{"compound": "FePdCl5 (iron palladium chloride)", "space_group": "C2/c", "method": "HSE06 hybrid DFT", "calculated smallest direct band-gap energy Eg,dir [eV]": 2.10}
{"compound": "C6H8N2", "space_group": "P2_1/c", "method": "HSE06 hybrid DFT", "calculated smallest direct band-gap energy Eg,dir [eV]": 4.22, "calculated SOC-corrected band gap [eV]": 4.01}
{"compound": "MgIn2N2 (magnesium indium nitride)", "space_group": "R-3m", "method": "HSE06 hybrid DFT", "calculated smallest direct band-gap energy Eg,dir [eV]": 1.12, "calculated SOC-corrected band gap [eV]": 1.05}
{"compound": "C8H14NO7V", "space_group": "P-1", "method": "HSE06 hybrid DFT", "calculated smallest direct band-gap energy Eg,dir [eV]": 3.46, "calculated SOC-corrected band gap [eV]": 3.46}
{"compound": "Cd2PtBr8", "space_group": "C2/m", "method": "HSE06 hybrid DFT", "calculated smallest direct band-gap energy Eg,dir [eV]": 2.49, "calculated SOC-corrected band gap [eV]": 2.25, "calculated lowest direct bandgap including spin-orbit interaction [eV]": 2.37}
{"compound": "MnVP2O7", "space_group": "C2", "method": "HSE06 hybrid DFT", "calculated smallest direct band-gap energy Eg,dir [eV]": 3.61}
{"compound": "K2CeInCl8 (potassium cerium indium chloride)", "space_group": "P2/m", "method": "HSE06 hybrid DFT", "calculated smallest direct band-gap energy Eg,dir [eV]": 3.75}
{"compound": "C7H6ClNO2", "space_group": "P-1", "method": "HSE06 hybrid DFT", "calculated smallest direct band-gap energy Eg,dir [eV]": 4.62, "calculated SOC-corrected band gap [eV]": 4.62}